Computed values

C₁₀H₂₀MgO₁₂ [P1̄, #2], at 1 GPa / HLE17 / CBM effective mass: 2.61 m_0